Calculated properties

1. RaHfO3 (space group Pm-3m): PET-MAD-S 1.6 (machine-learned potential) (remark: without LO-TO splitting) highest-frequency Γ mode without LO–TO splitting 433 cm⁻¹
2. AlNbO4 (space group Pnc2): r2SCAN meta-GGA frequency of the lowest Γ-point optical mode (negative values denote imaginary frequencies) 147.8 cm⁻¹, direction-averaged optical dielectric constant 4.678, static refractive index n(0) averaged over directions 2.163
3. Zr2Mg (space group I4/mmm), using the Zr2Cd cell parameters: r2SCAN meta-GGA (remark: without LO-TO splitting) highest-frequency Γ mode without LO–TO splitting 252 cm⁻¹
4. Ti2MoGe2 (space group C2/m): HSE06 hybrid DFT frequency of the lowest Γ-point optical mode (negative values denote imaginary frequencies) 69.02 cm⁻¹
5. Ta5Mo (space group P4/mmm): HSE06 hybrid DFT heat of formation -0.08 eV per atom
6. Sn2Si3Ge3 (space group Cm): PET-OMat-S (machine-learned potential) G_Hill 38.51 GPa, polycrystalline Young's modulus (Hill) 94.29 GPa, maximum phonon frequency at Γ (simulation cell) 361.4 cm⁻¹, mixing enthalpy with respect to Imm2 SnSi3 and Imm2 SnGe3 17.38 meV/atom, Poisson's ratio (Hill) 0.224, Vickers hardness (empirical model) 5.815 GPa
7. MgS (space group F-43m): r2SCAN meta-GGA static relative permittivity 6.2 [observed: MgS (rock salt, Fm-3m): static permittivity = 11]
8. Zr2RuZn (space group P4/mmm): PET-MAD-S 1.6 (machine-learned potential) frequency of the lowest Γ-point optical mode (negative values denote imaginary frequencies) 96.24 cm⁻¹
9. PtCu (space group P4mm): HSE12 N(E) within ~0.2 eV of EF 0.328 states/eV per atom
10. LaHgPO (space group P4/nmm): HSE06 hybrid DFT effective mass of electrons 0.24 m0
11. SnCdZnO3 (space group P-3m1): r2SCAN+rVV10 volume 12.7 Å^3/atom
12. PtNiGe2 (space group Pmc21): DFT (PBEsol) electrical resistivity at 300 K 18.5 μΩ·cm
13. GaAl4N2P3 (space group I-4m2), biaxially strained by -0.8% in the (001) plane: PET-OMat-S (machine-learned potential) energy difference ΔE with respect to the unstrained lattice 0.896 meV/atom, mean biaxial stress (tension positive) -1.147 GPa
14. MgAl2Se2S2 (space group P2): r2SCAN+D3(BJ)-ATM heat of formation -1.29 eV per atom
15. AgZnVS2O2 (space group C2): BLYP (remark: doubtful: it includes the strain energy of another functional's geometry) heat of formation -1.20 eV per atom
16. HfZrW2V4Ge4 (space group I4mm): WC N(E) within ~0.4 eV of EF 0.627 states/eV per atom